DFT-HSE06 run on rock-salt TmTe (Fm-3m), 4f electrons in the valence, on the r2SCAN+U structure finished: calculated bandgap energy = 0.6 eV [measured: band gap 0.3 eV (approximate value)]
revPBE+D3 run on monoclinic Ba3V4O13 (C2/c, no. 15) finished: calculated bandgap energy = 3.0 eV